CAM-B3LYP run on ordered In0.625Ga0.375P (R3m, No. 160), aluminum on the gallium site (site 1 of 3), 11.1% Al substitution (remark: doubtful: the cell isn't fully relaxed) finished: theoretical maximum gap around the Fermi energy = 3.904 eV, theoretical E_gap (HOMO-LUMO) = 3.904 eV
PBEsol+DMFT run on Co7Cu (R-3m), Ga substituting for Co (site 4 of 4), 14.3% Ga finished: maximum PM-phase persistent d-shell moment = 0.934 μB, largest instantaneous d-shell magnetic moment = 1.658 μB
DFT (LDA) run on Cd6S2Se3Te (P31m) finished: hole effective mass (harmonic mean over directions) = 0.202 mₑ
DFT-r2SCAN run on intermetallic BaCd2 (Imma, No. 74) finished: near-Fermi-level density of states (DOS, window half-width ≈ 0.4 eV) = 0.748 states/eV per atom
MS-B86bl run on Ti2ZnN (titanium zinc nitride) (Cmcm, No. 63), (001) face, 8.3 Å thick film (remark: doubtful: it includes the strain energy of another functional's geometry) finished: specific surface energy = 1.70 J m-2
DFT-PBEsol run on Mg2Cd4HgSe7 (R3m), neutral Mg vacancy (site 2 of 2), 42-atom cell (remark: doubtful: the moment doesn't fit the electron count, so bands are partly filled on this k-mesh) finished: theoretical maximum gap around the Fermi energy = 0.342 eV, theoretical E_gap (HOMO-LUMO) = 0.000 eV
DFT-r2SCAN run on Zr2PtGa2 (P4/mbm), neutral H interstitial, 30-atom cell, from the pure elements finished: formation enthalpy = -0.33 eV
DFT-PBEsol run on Cd3Zn2HgO6 (C2/m) finished: maximum zone-centre vibrational frequency of the computational cell = 461.9 1/cm